[DFT-PBE] CaF2-type AuIn2, (1 1 0) face, 11.8 Å thick: ⟨d_NN⟩ = 2.876 Å, slab thickness d between the centres of the outermost atoms = 9.811 Å, shortest interatomic contact = 2.831 Å
[DFT-PBEsol] SnGeS2 [Pmc21]: conduction-band effective mass = 0.31 mₑ
[DFT-PBE] ScInN2 [R-3m]: bulk elastic modulus = 179 GPa
[HSE06@PBE] KBiS2 (potassium bismuth sulfide) [R-3m], (11-20) face, 8.3 Å thick: ionisation energy = 4.98 eV
[PBEsol+D3(BJ)] BiSbSeTe2 [Cm], chlorine incorporated on the selenium sublattice (3-fold site), 1 out of 6 (remark: doubtful: it includes the strain energy of another functional's geometry): energy of substitution = -0.39 eV
[DFT-r2SCAN] CaCuP [P63/mmc], zinc incorporated on the copper sublattice, 1 out of 8 (remark: doubtful): density of states N(E) averaged over approximately E_F ± 0.4 eV = 0.206 states/eV per atom
[DFT-HSE06] Mg3Cd3SeTe5 [P3m1]: calculated largest gap near E_F = 1.963 eV, calculated HOMO-LUMO energy gap ΔE_HL = 1.963 eV
[DFT-PBEsol] YLuSe2F2 [R-3m]: calculated band gap = 1.78 eV